Simulation summary

2H-molybdenum diselenide, point defect F_Se, in the growth that favours it most
functional: r²SCAN+rVV10 with HSE06 band edges
remark: The perfect crystal gains by a distortion that a defect or a carrier set off in another calculation, so it is probably unstable at 0 K, and these numbers are for the undistorted form
E_form at the VBM (q = +1): 0.86 eV
E_form at the VBM (q = 0): 1.49 eV
E_form at the VBM (q = -1): 2.92 eV